Calculated properties

compound & space group & case & theory & remark & result \\
\hline
wurtzite AlN & P63mc & Li on Al's site next to S on N's site, charge 0, spin 1/2, about Cs symmetry, nucleus: Al with 4 N at 1.89 to 1.90 Å, 1.89 Å from the atom with the most spin & DFT-HSE06 & - & quadrupole coupling eQVzz/h of ²⁷Al 3.69 MHz; field-gradient asymmetry η 0.18; net spin on the atom (in its Voronoi cell) -0.004 electrons; net s spin on the atom (in its PAW sphere) -0.003 electrons; net p spin on the atom (in its PAW sphere) -0.006 electrons; net d spin on the atom (in its PAW sphere) 0.003 electrons \\
α-Al$_2$O$_3$ & - & point defect $\mathrm{Ru_{i}}$, charge 0, spin 1, about S6 symmetry, nucleus: Al with 6 O at 1.84 to 2.13 Å and 1 Ru at 2.20 Å, 2.2 Å from the atom with the most spin, mean of 2 alike & r2SCAN on HSE06 geometries & the ground state is unsure & quadrupole coupling eQVzz/h of ²⁷Al -10.3 MHz; net spin on the atom (in its Voronoi cell) -0.010 electrons \\
4H-SiC & P6$_3$mc & vanadium dopant on a Si site adjacent to an Al dopant on a Si site, 4H polytype, charge -1, spin 1/2, on the hexagonal site of Si and the quasi-cubic site of Si, about Cs symmetry, nucleus: Al with 4 C at 1.97 to 2.00 Å, part of the defect, 3.09 Å from the atom with the most spin & DFT-HSE06 & - & quadrupole coupling eQVzz/h of ²⁷Al 2.95 MHz; field-gradient asymmetry η 0.16; net spin on the atom (in its Voronoi cell) -0.003 electrons; net p spin on the atom (in its PAW sphere) -0.002 electrons; net d spin on the atom (in its PAW sphere) -0.001 electrons \\
HfZrO4 & Pc & Al on Hf's site next to interstitial H, polar orthorhombic phase, Hf and Zr in alternate (001) planes, charge -1, spin 1/2, about C1 symmetry, nucleus: Al with 6 O at 1.88 to 2.04 Å, part of the defect, 3.96 Å from the atom with the most spin & r2SCAN on HSE06 geometries & this charge is never the stable one & quadrupole coupling eQVzz/h of ²⁷Al 3.07 MHz; net spin on the atom (in its Voronoi cell) 0.000 electrons \\